Simulation summary

PET-OMat-S (machine-learned potential) run on GaAl2P3 (Cmc21) finished: cell volume per atom = 21 Å³ per atom
MACE-MPA-0 (machine-learned potential) run on Si3C5 (P3m1) finished: enthalpy of mixing ΔH_mix with respect to pure P63/mmc carbon and P63/mmc silicon = 253.7 meV atom⁻¹
r2SCAN+rVV10 run on 1T-titanium(IV) selenide (P-3m1), neutral Li_{i} defect, under -3.6% of biaxial strain in the (0001) plane, 27-atom cell finished: DOS within ~0.4 eV of E_F = 0.305 states/eV per atom
DFT-HSE06 run on Cd2AsCl (R3m), (11-20) surface, 8.8 Å film finished: electron affinity = 4.0 eV
SevenNet-0 (machine-learned potential) run on Ti3ZrSi8 (C222), neutral V_{Ti} defect (14-fold site), 36-atom cell, from the pure elements finished: formation energy E_f = 3.0 eV
DFT (LDA) run on vanadium disilicide (P3112), Zn_{Si} defect, 1 in 18 finished: DOS within ~0.4 eV of E_F = 0.449 states/eV per atom
revTPSS run on Ga6In2P6SbAs (P1) finished: cell volume per atom = 23 Å³ per atom
DFT-PBEsol run on Zn2CdSeTe2 (P3m1), (11-20) surface plane, 6.4 Å film finished: electron affinity = 3.7 eV